DFT results

dissociative electron capture by gaseous GeH(OH)3 to give Ge(OH)3 + H⁻; B2GP-PLYP-D3(BJ)//ωB97X-D3(BJ) (remark: not checked against measurements); thermochemical threshold energy at 0 K 2.95 eV